Computed values

When hexagonal La2PtSi3 (space group P6/mmm) is calculated with r2SCAN meta-GGA, the interband ε2 (0.5 eV) is 15, the interband ε2 (0.75 eV) is 15, the interband ε2 (1 eV) is 21, the interband ε2 (1.25 eV) is 17, the interband ε2 (1.5 eV) is 19 and the interband ε2 (2 eV) is 21.
We ran r2SCAN meta-GGA on monoclinic Ag5BiSe5 (space group C2/m) and found that its interband ε2 (0.5 eV) is 33, its interband ε2 (0.75 eV) is 16, its interband ε2 (1 eV) is 9.7, its interband ε2 (1.25 eV) is 9.3, its interband ε2 (1.5 eV) is 7.4 and its interband ε2 (2 eV) is 10.
When orthorhombic Y2Rh2CuSi3 (space group Amm2) is calculated with r2SCAN meta-GGA, the interband ε2 (3 eV) is 9.6 and the interband ε2 (5 eV) is 8.7.
We ran r2SCAN meta-GGA on orthorhombic Sc12Cu5In (space group Immm) and found that its interband ε2 (3 eV) is 8.7 and its interband ε2 (5 eV) is 6.3.
When hexagonal ScHfAu2Ga2 (space group P-6m2) is calculated with r2SCAN meta-GGA, the interband ε2 (3 eV) is 13 and the interband ε2 (5 eV) is 11.
We ran r2SCAN meta-GGA on monoclinic SrZnSi (space group C2/m) and found that its interband ε2 (0.5 eV) is 13, its interband ε2 (0.75 eV) is 9.3, its interband ε2 (1 eV) is 12, its interband ε2 (1.25 eV) is 19, its interband ε2 (1.5 eV) is 20 and its interband ε2 (2 eV) is 21.
We ran r2SCAN meta-GGA on ZrPdZn2 (space group P21/m) and found that its interband ε2 (0.5 eV) is 78, its interband ε2 (0.75 eV) is 47, its interband ε2 (1 eV) is 38, its interband ε2 (1.25 eV) is 29, its interband ε2 (1.5 eV) is 23 and its interband ε2 (2 eV) is 20.
When tetragonal SrLaAu2 (space group P4/mmm) is calculated with r2SCAN meta-GGA, the interband ε2 (0.5 eV) is 34, the interband ε2 (0.75 eV) is 20, the interband ε2 (1 eV) is 14, the interband ε2 (1.25 eV) is 14, the interband ε2 (1.5 eV) is 12 and the interband ε2 (2 eV) is 8.1.
We ran r2SCAN meta-GGA on rhombohedral Ba2NiCuIn6 (space group R-3m) and found that its interband ε2 (0.5 eV) is 58, its interband ε2 (0.75 eV) is 46, its interband ε2 (1 eV) is 42, its interband ε2 (1.25 eV) is 46, its interband ε2 (1.5 eV) is 47 and its interband ε2 (2 eV) is 22.
When tetragonal Mg2Rh4AlSi (space group P4/mmm) is calculated with r2SCAN meta-GGA, the interband ε2 (3 eV) is 9.5 and the interband ε2 (5 eV) is 5.2.
When LaAg6Ga2 (space group P4/mmm) is calculated with r2SCAN meta-GGA, the interband ε2 (3 eV) is 5.6 and the interband ε2 (5 eV) is 6.2.
When orthorhombic Ca3Ni2Zn9 (space group Immm) is calculated with r2SCAN meta-GGA, the interband ε2 (3 eV) is 9.4 and the interband ε2 (5 eV) is 4.3.
We ran r2SCAN meta-GGA on monoclinic SrIn4 (space group C2/m) and found that its interband ε2 (0.5 eV) is 84, its interband ε2 (0.75 eV) is 53, its interband ε2 (1 eV) is 40, its interband ε2 (1.25 eV) is 35, its interband ε2 (1.5 eV) is 33 and its interband ε2 (2 eV) is 25.
We ran r2SCAN meta-GGA on PdPt5P (space group P4/mmm) and found that its interband ε2 (3 eV) is 13 and its interband ε2 (5 eV) is 6.4.
We ran r2SCAN meta-GGA on hexagonal LaRhBi (space group P-62m) and found that its interband ε2 (0.5 eV) is 52, its interband ε2 (0.75 eV) is 21, its interband ε2 (1 eV) is 12, its interband ε2 (1.25 eV) is 22, its interband ε2 (1.5 eV) is 22 and its interband ε2 (2 eV) is 20.
We ran r2SCAN meta-GGA on HoMn2 (space group Fd-3m) and found that its interband ε2 (3 eV) is 11 and its interband ε2 (5 eV) is 6.5.
When WNi2Rh (space group Pmmn) is calculated with r2SCAN meta-GGA, the interband ε2 (3 eV) is 31 and the interband ε2 (5 eV) is 9.0.
When Hf2IrIn (space group P4/mmm) is calculated with r2SCAN meta-GGA, the interband ε2 (0.5 eV) is 25, the interband ε2 (0.75 eV) is 29, the interband ε2 (1 eV) is 33, the interband ε2 (1.25 eV) is 28, the interband ε2 (1.5 eV) is 26 and the interband ε2 (2 eV) is 19.
We ran r2SCAN meta-GGA on hexagonal TiPtP (space group P-62m) and found that its interband ε2 (0.5 eV) is 50, its interband ε2 (0.75 eV) is 23, its interband ε2 (1 eV) is 31, its interband ε2 (1.25 eV) is 33, its interband ε2 (1.5 eV) is 20 and its interband ε2 (2 eV) is 25.
We ran r2SCAN meta-GGA on rhombohedral V5Ga2C3 (space group R-3m) and found that its interband ε2 (3 eV) is 20 and its interband ε2 (5 eV) is 14.
We ran r2SCAN meta-GGA on tetragonal Fe2Rh3 (space group I4/mmm) and found that its interband ε2 (3 eV) is 22 and its interband ε2 (5 eV) is 6.4.
When orthorhombic CaCuGa (space group Pnma) is calculated with r2SCAN meta-GGA, the interband ε2 (0.5 eV) is 62, the interband ε2 (0.75 eV) is 49, the interband ε2 (1 eV) is 37, the interband ε2 (1.25 eV) is 24, the interband ε2 (1.5 eV) is 17 and the interband ε2 (2 eV) is 16.
We ran r2SCAN meta-GGA on tetragonal PdAl4Si (space group I41/amd) and found that its interband ε2 (0.5 eV) is 36, its interband ε2 (0.75 eV) is 25, its interband ε2 (1 eV) is 22, its interband ε2 (1.25 eV) is 19, its interband ε2 (1.5 eV) is 24 and its interband ε2 (2 eV) is 36.
When CoP (space group Cmc21) is calculated with r2SCAN meta-GGA, the interband ε2 (0.5 eV) is 34, the interband ε2 (0.75 eV) is 26, the interband ε2 (1 eV) is 22, the interband ε2 (1.25 eV) is 22, the interband ε2 (1.5 eV) is 26 and the interband ε2 (2 eV) is 23.